Computed values

Ca₄GeTe₂S₃ (C2) by DFT-HSE06 → computed smallest direct gap 2.670 eV
Nb₄Ru₂NiAl₉ (P4mm) by vdW-DF-C09 (remark: doubtful: it includes the strain energy of another functional's geometry) → formation energy -0.28 eV/atom
AuNiGa₂ (P3m1) by DFT-PBEsol → volume 15.0 Å³/atom
Bi2GaSbTe6 (Pm), on the lattice of Bi2InSbTe6 by DFT-HSE06 → computed smallest direct gap 1.046 eV